DFT results

## Cd8Te7Se (F-43m)
r2SCAN+rVV10 results
net magnetization: 0.00 μ_B/atom

## YTc3B2 (P6/mmm)
r²SCAN results
net magnetization: 0.00 μ_B/atom

## AgGa11O12F12 (C2)
r2SCAN+rVV10 results
net magnetization: 0.00 μ_B/atom

## Be<sub>9</sub>Zn<sub>3</sub>As<sub>4</sub>Te<sub>6</sub> (C222, #21)
HSE06 results
net magnetization: 0.00 μ_B/atom

## NdHSe (P4/nmm, #129)
r2SCAN+rVV10 results
remark: 4f moments left out
net magnetization: 0.00 μ_B/atom

## niobium ditelluride (NbTe<sub>2</sub>) (R-3c, #167)
r2SCAN+D4 results
net magnetization: 0.00 μ_B/atom

## CaMgW<sub>2</sub>O<sub>8</sub> (P-4n2, #118)
PBE0 results
net magnetization: 0.00 μ_B/atom

## Ta<sub>5</sub>Au<sub>4</sub>C<sub>3</sub> (P3m1, #156)
r²SCAN results
net magnetization: 0.00 μ_B/atom

## Nb<sub>5</sub>In<sub>2</sub>Te<sub>2</sub> (I4/mmm, #139)
PBEsol results
net magnetization: 0.00 μ_B/atom

## Ba<sub>12</sub>Zr<sub>9</sub>Mo<sub>2</sub>O<sub>36</sub> (P-3m1, #164)
r²SCAN results
net magnetization: 0.00 μ_B/atom

## GeSiTe<sub>2</sub>Se<sub>2</sub> (C2, #5)
r2SCAN+rVV10 results
net magnetization: 0.00 μ_B/atom

## WB<sub>2</sub>O<sub>6</sub> (P2<sub>1</sub>2<sub>1</sub>2, #18)
r2SCAN+U+rVV10 results
net magnetization: 0.00 μ_B/atom